With HSE06-D3(BJ)//r2SCAN+rVV10, we obtain for the etch reaction HfF4(s) + 4 H2O(g) → Hf(OH)4(g) + 4 HF(g) of HfF4(s) in C2/c (remark: only r2SCAN+rVV10 has a lab check's verdict) an overall reaction energy per atom removed of 4.50 eV. Calculations on the reaction Ni* + 2 F* + 2 Zn(C2H5)2(g) → Ni vacancy + Ni(C2H5)2(g) + 2 ZnF(C2H5)(g) at a top Ni atom (originally bonded to 5 F) on NiF2(110) (1.20 nm² cell) with RPBE//r2SCAN+rVV10 (remark: r2SCAN+rVV10 missed its lab check on which materials etch) yield an overall reaction energy per atom removed of 1.85 eV.